Simulation summary

We ran DFT-r2SCAN on cubic Fe7Pt (space group Im-3m, cubic) and found that its number of electrons in occupied 3d states per Fe atom is 6.7, its band center ε_3d − E_F of occupied Fe states is -2.53 eV, its number of electrons in occupied 5d states per Pt atom is 8.9 and its band center ε_5d − E_F of occupied Pt states is -4.66 eV. When Fe5RhIr6 (space group Cmmm) is calculated with DFT-r2SCAN, the NN Fe–Ir separation is 2.58 Å and the NN Rh–Ir separation is 2.66 Å. When triclinic Lu3CuO6 (space group P-1, triclinic) is calculated with DFT-r2SCAN, the electron density-of-states effective mass is 2.5 mₑ, the effective DOS N_c (T = 300 K) is 9.7e+19 cm^-3, the spacing of the two lowest CBs is 4.73 eV, the hole effective mass is 1.5 mₑ, the m_dh* is 3.9 mₑ and the effective DOS N_v (T = 300 K) is 1.9e+20 cm^-3. We ran r2SCAN+rVV10 on triclinic ZrSe2Br2 (space group P-1, triclinic) and found that its effective mass of holes in a direction inclined at 21° to [01−1] is 0.99 mₑ, its m_h at 16° to [100] is 2.2 mₑ and its effective mass of holes in a direction inclined at 10° to [1−1−1] is 7.9 mₑ.